Calculations on the reaction [C2H3O2]* + Mo(NMe2)4 → NMe2* + [C2H3O2]Mo(NMe2)3 (Mo(NMe2)4 = tetrakis(dimethylamido)molybdenum) at a full inhibitor layer of acetic acid (bound by AcOH + NH2* → C2H3O2* + NH3; 4.3 per nm²), less one molecule per cell, on amorphous Si3N4 with surface densities of 4.3 NH2 and 4.3 NH per nm² (surface cell area 1.16 nm², p = 10 Pa) with transition-state theory on rev-vdW-DF2//r2SCAN+rVV10 (remark: not checked against measurements; an unconfirmed saddle; its edge-sharing tetrahedra may be unusually reactive; one patch of a glass that a learned potential made; the slab has a lower form; with estimated vibrations) yield a log10 of the site-normalised net rate (s⁻¹) at 150 °C, parallel reactions not considered of -25.9, a log10 of the site-normalised net rate (s⁻¹) at 250 °C, parallel reactions not considered of -21.9 and a log10 of the site-normalised net rate (s⁻¹) at 350 °C, parallel reactions not considered of -19.1. With transition-state theory on rev-vdW-DF2//r2SCAN+rVV10, we obtain for the reaction Ru(EtCp)2 → C14H17Ru* + H* (by C-H scission; Ru(EtCp)2 = bis(ethylcyclopentadienyl)ruthenium) at a full inhibitor layer of butanethiol (bound by BuSH → C4H9S* + ½ H2; 5.7 per nm²), less one molecule per cell, on bare ruthenium(0001) (surface cell area 1.57 nm², p = 10 Pa) (remark: not checked against measurements; an unconfirmed saddle; assumes that the H is carried off; with estimated vibrations) a log10 of the site-normalised net rate (s⁻¹) at 150 °C, parallel reactions not considered of -5.4, a log10 of the site-normalised net rate (s⁻¹) at 250 °C, parallel reactions not considered of -4.7 and a log10 of the site-normalised net rate (s⁻¹) at 350 °C, parallel reactions not considered of -4.1. Calculations on the reaction C5H9O2* + H2 → tBuCOOH + H* at a full inhibitor layer of pivalic acid (bound by tBuCOOH + OH* → C5H9O2* + H2O; 0.7 per nm²) on methylated a-SiO2 slab modeling SiOCH, bearing 2.8 Si-CH3 groups and 1.4 OH groups per nm² (surface cell area 1.45 nm², p = 10 Pa) with transition-state theory on ωB97M-V//r2SCAN+rVV10 (remark: r2SCAN+rVV10 missed its lab check on layers' densities and losses; one patch of a glass that a learned potential made; the slab may have a lower form) yield a log10 of the site-normalised net rate (s⁻¹) at 150 °C, parallel reactions not considered of -20.8, a log10 of the site-normalised net rate (s⁻¹) at 250 °C, parallel reactions not considered of -16.4, a log10 of the site-normalised net rate (s⁻¹) at 350 °C, parallel reactions not considered of -13.4 and a log10 of the site-normalised net rate (s⁻¹) at 450 °C, parallel reactions not considered of -11.3. With transition-state theory on HSE06-D3(BJ)//r2SCAN+rVV10, we obtain for the reaction O-H* + MoO2Br2 → O-MoO2Br* + HBr at a full inhibitor layer of aniline (bound by aniline + OH* → C6H6N* + H2O; 4.5 per nm²) on a-Al2O3 with a surface OH coverage of 7.2 per nm² (surface cell area 1.11 nm², p = 10 Pa) (remark: not checked against measurements; from a constrained structure, not a true saddle; one patch of a glass that a learned potential made; the slab has a lower form; the top may be a constrained point on the way into the layer; with estimated vibrations) a log10 of the site-normalised net rate (s⁻¹) at 250 °C, parallel reactions not considered of -12.8, a log10 of the site-normalised net rate (s⁻¹) at 400 °C, parallel reactions not considered of -10.2 and a log10 of the site-normalised net rate (s⁻¹) at 550 °C, parallel reactions not considered of -8.5. With transition-state theory on r2SCAN+rVV10, we obtain for the reaction HfCp2Cl2 → Hf(C5H5)2Cl* + Cl* (HfCp2Cl2 = dichlorobis(cyclopentadienyl)hafnium) at a full inhibitor layer of (dimethylamino)trimethylsilane (bound by SiMe3(NMe2) → SiC5H14N* + ½ H2; 2.0 per nm²), less one molecule per cell, on bare tungsten(110) (surface cell area 1.48 nm², p = 10 Pa) (remark: not checked against measurements; the product can fall back, so it assumes a further step that takes 1 s; with estimated vibrations) a log10 of the site-normalised net rate (s⁻¹) at 150 °C, parallel reactions not considered of 4.1, a log10 of the site-normalised net rate (s⁻¹) at 250 °C, parallel reactions not considered of 4.1 and a log10 of the site-normalised net rate (s⁻¹) at 350 °C, parallel reactions not considered of 3.0. Calculations on the reaction Hhfac → hfac* + H* (by O-H scission; Hhfac = hexafluoroacetylacetone (enol)) on amorphous HfO2 with 6.7 OH per nm² (1.19 nm² cell, gas at 10 Pa) with transition-state theory on optB88-vdW//r2SCAN+rVV10 (remark: r2SCAN+rVV10 missed its lab check on sticking probabilities; no saddle was found; one patch of a glass that a learned potential made; the product can fall back, so it assumes a further step that takes 1 s) yield a log10 of the site-normalised net rate (s⁻¹) at 150 °C, parallel reactions not considered of 4.2, a log10 of the site-normalised net rate (s⁻¹) at 250 °C, parallel reactions not considered of 1.7, a log10 of the site-normalised net rate (s⁻¹) at 350 °C, parallel reactions not considered of -0.9 and a log10 of the site-normalised net rate (s⁻¹) at 450 °C, parallel reactions not considered of -2.7.